r²SCAN run on KTlCl4 in I41/a, (001) surface, 11.3 Å film finished: ionization energy = 8.03 eV
HISS run on Cs₂TeCl₄Br₂ in I4/mmm, (100) slab, film thickness 11.3 Å finished: ionization energy = 7.01 eV
HSE run on Bi₃SbGa₂Te₉ in Cm, 2D sheet, 2L (remark: doubtful) finished: ionization energy = 5.20 eV
r2SCAN+D3(BJ) run on Li₂PtBr₆ in P3̄1m, 2D sheet, 3L finished: ionization energy = 7.22 eV